First-principles data

[ωB97X-D3(BJ)] the transition state of the gas-phase protolysis Ga(CH3)3 + CH3CH2OH → Ga(CH3CH2O)(CH3)2 + CH4, singlet path: interatomic distance R(Ga-C) of the cleaving bond = 2.22 Å, Mayer bond order of the breaking Ga–C bond = 0.56, interatomic distance R(H-O) of the cleaving bond = 1.22 Å, Mayer bond order of the breaking H–O bond = 0.44, r(Ga–O) for the bond being formed = 2.00 Å, forming-bond Ga-O Mayer BO = 0.51
[ωB97X-D3(BJ)] gas-phase adduct of Ga(CH3)(OH)2 with H2O preceding protonolysis to Ga(OH)3 and CH4, singlet: r_Ga–C (bond cleaved in the reaction) = 1.96 Å, Mayer bond order of the Ga–C bond broken in the reaction = 1.07, r_H–O (bond cleaved in the reaction) = 0.97 Å, Mayer bond order of the H–O bond broken in the reaction = 0.96, separation of the gallium and oxygen atoms between which the reaction forms a bond = 2.19 Å, Mayer bond order for the gallium–oxygen bond established in the course of the reaction = 0.34